Calculated properties

1. monoclinic AgCdAlTe3 [Cm, No. 8]: DFT-r2SCAN net spin moment 0.00 μB/atom
2. rhombohedral InGaO2 [R-3m, No. 166]: r2SCAN+rVV10 K0 161 GPa